DFT results

| formula | system | functional | remark | log10 of the reaction probability per collision from the gas (300 °C, if the layer doesn't block it) |
|---|---|---|---|---|
| reaction Mo(C6H6)2* → Mo(cyclo[CCHCHCHCHCH])(C6H6)* + H* on Mo(110) precovered with 4.6 O per nm² | surface cell area 1.75 nm² | harmonic transition-state theory on optB88-vdW//rev-vdW-DF2 | the same calculation in rev-vdW-DF2 missed its lab check on clean surfaces' barriers; any barrier to entering the layer is left out; may be too fast, as any rise to the separated fragments isn't counted | 0.0 |
| HF* → F* + H* on CO-precovered Ru(0001) (3.9 CO/nm²) | surface cell area 1.02 nm² | harmonic transition-state theory on rev-vdW-DF2 | this method missed its lab check on clean surfaces' barriers; any barrier to entering the layer is left out | -2.4 |